Computed values

CH₂CNHCH* → CH₂CNHC* + H* on Ru(0001)
functional: harmonic transition-state theory on r2SCAN+rVV10//rev-vdW-DF2
remark: the same calculation in rev-vdW-DF2 missed its lab check on barriers
log₁₀ of the forward rate constant kf (s⁻¹) at 200 °C: 9.7
log₁₀ of the forward rate constant kf (s⁻¹) at 300 °C: 10.3
log₁₀ of the forward rate constant kf (s⁻¹) at 400 °C: 10.7
log10 of the reverse rate coefficient in s⁻¹ per surface site at 300 °C, for unit coverages of the reacting species: 6.5

reaction MoCp2Cl2* → Mo(cyclo[CCHCHCHCH])CpCl2* + H* on Mo(110)
functional: harmonic transition-state theory on optB88-vdW//rev-vdW-DF2
remark: the same calculation in rev-vdW-DF2 missed its lab check on barriers; it probably has a faster way to split; no saddle, as the path falls straight to the products; further bonds break past the saddle
log₁₀ of the forward rate constant kf (s⁻¹) at 200 °C: 13.0
log₁₀ of the forward rate constant kf (s⁻¹) at 300 °C: 13.0
log₁₀ of the forward rate constant kf (s⁻¹) at 400 °C: 13.0
log10 of the reverse rate coefficient in s⁻¹ per surface site at 300 °C, for unit coverages of the reacting species: -19.9
log10 of the reactive sticking coefficient at 300 °C: 0.0